compound & case & theory & remark & isotropic ¹⁷⁷Hf hyperfine coupling a [MHz] & axial ¹⁷⁷Hf hyperfine coupling b (A∥ = a + 2b) [MHz] \\
\hline
ferroelectric orthorhombic hafnium(IV) oxide & pair made of Ta at the Hf position and H in an interstitial position, charge -3, spin 1/2, about C1 symmetry, nucleus: Hf with 7 O at 2.06 to 2.19 Å, 3.48 Å from the atom with the most spin & r2SCAN on HSE06 geometries & hardly checked against measurements for such a metal; the electron may be partly the host's own; the isotropic part lacks core polarization & 13.2 & -0.41 \\